Calculated properties

r2SCAN run on H interstitial (H_i) near the interface, o-Hf₀.₅Zr₀.₅O₂(100) on a-SiO₂, 4.0 Å into the orthorhombic Hf0.5Zr0.5O2 from interface 2, bonded to 1 O at charge +1, bonded to 2 Hf + 1 Zr at charge -1 (remark: one site in one model; shallow levels aren't counted) finished: preferred charge state with EF at the top of the valence band of orthorhombic Hf₀.₅Zr₀.₅O₂ = 1 e, lowest-formation-energy charge state at the CBM of orthorhombic Hf₀.₅Zr₀.₅O₂ = -1 e